Computed values

formula & symmetry & case & method & remark & result & experimental value \\
\hline
(211)-oriented ErMgHg$_{2}$ surface & Fm$\bar{3}$m, #225 & - & r²SCAN & - & work function 3.70 eV & - \\
H$_{8}$SiBC$_{4}$N & P$\bar{1}$, #2 & - & HSE06 & - & theoretical least direct gap 2.10 eV & - \\
CaPbSnTe$_{3}$ & I4mm, #107 & temperature: 600, bands: hse06, doping: 19 & Boltzmann transport at a constant relaxation time (r2SCAN's bands fitted to HSE06's, with spin-orbit coupling) & - & Seebeck coefficient with 10¹⁹ electrons per cm³ at 600 K from the bands alone -280 μV/K; conductivity mass with 10¹⁹ electrons per cm³ at 600 K 0.17 mₑ; complexity factor with 10¹⁹ electrons per cm³ at 600 K 4.2; peak power factor with electrons at 600 K for 10 fs 20.7 μW/(cm K²); peak power factor with electrons at 600 K for 10 fs along the best axis 29.2 μW/(cm K²); ratio of the best axis's peak power factor with electrons at 600 K to the worst axis's at that doping 7.4 & - \\
IrTaO4 & P-421m & - & r²SCAN & - & bulk modulus 271 GPa & - \\
Fe2GeS4 & Pnma & - & r²SCAN & - & largest atomic moment 3.39 μB; magnetisation 0.00 T; lead of parallel spins over the best other order -84 meV per magnetic atom & Fe2GeS4 (phase not stated): ordered moment 3.6 μB (for Fe, 4.2 K, Fe II site) \\
β-CrO(OH) & Pmn2$_{1}$, #31 & - & r2SCAN+U, with HSE06's ε∞ & - & static dielectric constant 9.5 & - \\
MnCo7 & Im-3m & - & r²SCAN & - & net magnetic moment 2.12 μB/atom & - \\
CsPrMgCd$_{2}$S$_{5}$ & P3m1, #156 & - & r²SCAN & 4f moments left out & net magnetic moment 0.00 μB/atom & - \\
HfSnS$_{3}$ & Pnma, #62 & - & r2SCAN+rVV10 & - & bulk modulus 33 GPa & - \\
NbO$_{2}$ & Pnma, #62 & - & r²SCAN & - & shear modulus 42 GPa; Young's modulus 101 GPa & NbO2 (tetragonal, I41/a): shear modulus 97.7 GPa (298 K, Hill average from single-crystal constants, ultrasonic pulse) \\
Na$_{3}$TlF$_{6}$ & P31c, #159 & - & r2SCAN+rVV10 & - & density 4.55 g/cm³; energy above competing phases 48 meV/atom; cohesive energy 3.70 eV/atom & - \\
PdSb & I4/m & no spin & r²SCAN & - & density 8.34 g/cm³; cohesive energy 3.55 eV/atom; states at Fermi level 0.507 per eV per atom & PdSb (sudburyite, P63/mmc): density 9.37 g/cm³ (directly measured) \\
ZrOsSb & F$\bar{4}$3m, #216 & - & r²SCAN & - & net magnetic moment 0.00 μB/atom & - \\
K$_{6}$NaCaSc(CN$_{2}$)$_{6}$ & P2/m, #10 & - & Boltzmann equation in the hybrid HSE06 & - & share of the lattice thermal conductivity that is tunnelling between modes at 300 K by the Boltzmann equation in HSE06 40.20 %; ratio of the best direction's lattice thermal conductivity to the worst's at 300 K by the Boltzmann equation in HSE06 1.50; lattice thermal conductivity in its worst direction at 300 K by the Boltzmann equation in HSE06 0.97 W/(m K); mean width of the phonons, as a share of their frequency, at 300 K by the Boltzmann equation in HSE06 5.62 %; mean lattice thermal conductivity in HSE06 at 300 K 1.19 W/(m K) & - \\
Li$_{2}$ZnIn$_{4}$Se$_{4}$S$_{2}$ & P$\bar{3}$m1, #164 & - & r2SCAN+rVV10 & - & volume 24.7 Å³/atom & - \\
high-pressure orthorhombic WO$_{2}$ & - & - & HSE06 & - & theoretical least direct gap 1.67 eV; density 11.06 g/cm³ & WO2 (P21/c): density 10.8 g/cm³ \\
CoRhAl$_{6}$ & P31m, #157 & - & r²SCAN & - & net magnetic moment 0.00 μB/atom & - \\
Li6CuB4O10 & P-1 & - & r2SCAN+U & - & bulk modulus 68 GPa & - \\
(111)-oriented HgAsP surface & P4$_{1}$2$_{1}$2, #92 & - & r²SCAN & may be polar & surface energy 0.46 J/m2 & - \\
Sr18NiTi6Ge2O36 & Fmmm & - & r²SCAN & - & static dielectric constant 29.1 & - \\
CdSnP14 & Pnma & - & r²SCAN & - & bulk modulus 26 GPa & - \\
MgNbB$_{4}$ & Immm, #71 & spin-orbit: if heavy & anisotropic Eliashberg theory in r2SCAN & - & superconducting temperature by anisotropic Eliashberg theory in r2SCAN, with any correction for spin-orbit coupling 0.0 K & - \\
BiNbO$_{4}$ & C2/c, #15 & - & G0W0 with spin-orbit coupling & - & theoretical band gap 3.67 eV & BiNbO4 (phase not stated): band gap 3.5 eV \\
CuAsS$_{2}$ & R$\bar{3}$, #148 & - & HSE06 & - & theoretical band gap 1.58 eV & - \\